| crystal | system | theory | remark | outward translational energy of desorbed GeCl (estimated, 7.038 eV recoil) [eV] | outward translational energy of desorbed GeCl (estimated, 7.425 eV recoil) [eV] |
|---|---|---|---|---|---|
| Si0.5Ge0.5(100)-(2×1), with one H on each dimer atom, then modified (H replaced by Cl: 4.9 per nm²) | recoil ejection of GeCl from the surface, kick along the outward normal to the group GeCl as a whole, which has 2 Ge-Ge and 1 Ge-Si bonds to the surface and whose Ge lies 2.06 Å below the highest atom, 1.22 nm² cell at 0 K | r²SCAN molecular dynamics | not checked against measurements | 0.20 | 0.62 |